DFT results

Crystal	Symmetry	Case	Method	Remark	Result
monoclinic Au7AgIn2Sb2	No. 12	Ge substituting for Sb, 1/4 substitution	GAM	doubtful: it includes the strain energy of another functional's geometry	substitutional energy 0.20 eV
cubic IrAsTe	No. 198	O substituting for As, 1/8 substitution	r²SCAN	doubtful: the moment doesn't fit the electron count, so bands are partly filled on this k-mesh	net spin magnetic moment per cell 0.778 μB; largest local spin magnetic moment μ_spin 0.168 μB